DFT results

| compound | symmetry | theory | electron density of states mass [m_e] | effective density of conduction states at 300 K [per cm³] | distance to the next conduction band of its spin [eV] | distance to the conduction bottom of the other spin [eV] | hole density of states mass [m_e] | effective density of valence states at 300 K [per cm³] |
|---|---|---|---|---|---|---|---|---|
| Ce3Si6N11 | P4bm, #100 | r²SCAN | 8.4 | 6.1e+20 | 0.00 | 0.60 | 19 | 2.1e+21 |